Calculations on LaNdAl2O6 in R32 (temperature: 300) with DFT-r2SCAN yield a largest eigenvalue of κ_lat (r2SCAN, phonon BTE, T = 300 K) of 8.40 W/mK, an average LTC at room temperature excluding isotope scattering, from r2SCAN Boltzmann transport calculations of 6.96 W/mK, a four-phonon contribution to the total scattering rate of heat-carrying phonons at room temperature (BTE, r2SCAN) of 12.2 %, a r2SCAN BTE mean free path Λ50 at 50% thermal conductivity accumulation at room temperature of 3.3 nm, a lattice thermal conductivity along the a axis at room temperature from the Boltzmann transport equation with r2SCAN of 6.21 W/mK and a κ_lat,b (300 K, BTE, r2SCAN) of 6.21 W/mK.
Calculations on the (116) surface of NiPtS2 in I4122 (no spin) with DFT-r2SCAN yield a specific surface energy of 1.07 J m-2.
With optB86b-vdW, we obtain for Mo2SiSe2S4 in Pc a calculated bandgap of 1.54 eV.
Calculations on Sc8ZrN6 in R-3 with DFT-r2SCAN yield a bulk modulus B0 of 133 GPa.
Calculations on CuHg in Pm-3m with G0W0@r2SCAN yield a G0W0 electron lifetime at 2 eV of 19.6 fs, a G0W0 electron inelastic mean free path at 2 eV of 28.1 nm, a G0W0 electron inelastic mean free path at 5 eV of 5.7 nm, an inelastic lifetime τ of 2 eV holes in the G0W0 approximation of 23.7 fs and a hole IMFP at 2 eV (G0W0) of 13.9 nm.
Calculations on HgZnSi2P4 in I-4 with DFT-HSE06 yield an enthalpy of formation of -0.26 eV per atom.
With r2SCAN+rVV10, we obtain for ZrSn2Se4 in Pbam a calculated bandgap of 0.70 eV.
Calculations on BaPbTi2O6 in I4mm with r2SCAN with the gap of HSE06, with independent particles yield a max. principal RI (λ = 532 nm) of 2.41.
Calculations on Be4Ti5B8O26 in I-4 with r2SCAN+U yield a bulk modulus B0 of 235 GPa.
Calculations on Pt2Cu4Zn in C2/m with DFT-r2SCAN yield an enthalpy of formation of -0.22 eV per atom.
With DFT-r2SCAN, we obtain for the (01-11) surface of Mn2Ru4N in P-3m1 a specific surface energy of 2.24 J m-2.
With DFT-r2SCAN, we obtain for Y2AsN3 in Cm a net spin moment of 0.00 μB per atom.
Calculations on AlB2-type vanadium diboride with DFT-PBEsol yield a smallest principal value of the phonon-limited resistivity tensor at room temperature of 6.16 micro-ohm cm, an electrical resistivity anisotropy ratio (max/min) of 1.33, an electron-phonon resistivity at 77 K in the Ziman approximation of 0.28 micro-ohm cm, a phonon-limited TCR at room temperature of 0.497 % per K, a Drude relaxation time at room temperature of 17.4 fs and an unscreened plasma energy ħω_p calculated with the PBEsol functional of 6.18 eV.
Calculations on K3NaBaW3O12 in Ia-3 (temperature: 300) with Boltzmann equation in r2SCAN yield a mean relative phonon linewidth at room temperature (BTE, r2SCAN) of 14.00 %.
With DFT-r2SCAN, we obtain for Pt3IrS8 in P2/m a V/N of 19.3 Å³/atom.
With DFT-r2SCAN, we obtain for the (001) face of Cs2LiTaO4 in Fddd a VBM depth below vacuum of 5.11 eV.
Calculations on Ti3Ru3As2P in P-62m with r2SCAN+rVV10 yield a bulk modulus B0 of 221 GPa.
Calculations on the (01-13) face of NiPtS2Br2 in P-3m1 with r2SCAN+rVV10 yield a specific surface energy of 0.67 J m-2.
With DFT-HSE06, we obtain for ZnPt2S3 in I-4m2 a calculated direct gap Eg^dir of 2.45 eV, a calculated band gap with SOC of 1.94 eV, a crystal density of 8.00 g/cm3 and a signed distance to the hull of all other phases (positive above) of 61 meV atom⁻¹.
Calculations on rock-salt lead sulfide with DFT-r2SCAN yield a crystal density of 7.45 g/cm3, a signed distance to the hull of all other phases (positive above) of -367 meV atom⁻¹ and an E_coh of 3.55 eV per atom. In experiments on it, the density is 7.5 g/cm³ (cubic) and the cohesive energy is 570 kJ/mol (heats of formation).
With G0W0@HSE06 (with r2SCAN's spin-orbit coupling added), we obtain for SbAsTe3 in C2/m (start: HSE06) a minimum direct G0W0 band gap with spin-orbit coupling (HSE06 starting point) of 0.55 eV and a G0W0+SOC offset of the lowest direct gap above the band gap (HSE06 starting point) of 0.09 eV.
Calculations on VO in Pmmn (temperature: 300) with DFT-r2SCAN (remark: without scattering by spins) yield a largest eigenvalue of κ_lat (r2SCAN, phonon BTE, T = 300 K) of 57.62 W/mK, an average LTC at room temperature excluding isotope scattering, from r2SCAN Boltzmann transport calculations of 48.13 W/mK, a lattice thermal conductivity along the a axis at room temperature from the Boltzmann transport equation with r2SCAN of 57.62 W/mK, a κ_lat,b (300 K, BTE, r2SCAN) of 49.18 W/mK and a lattice thermal conductivity along [001] at room temperature obtained by solving the BTE with r2SCAN force constants of 37.48 W/mK.
With r2SCAN+U, we obtain for Cu2PdO3 in P42/mmc a bulk modulus B0 of 167 GPa.
Calculations on LiCuO2 in I4/m (temperature: 300) with r2SCAN+U yield a r²SCAN+U Boltzmann transport lattice thermal conductivity κ_lat along [001] at room temperature of 83.80 W/mK.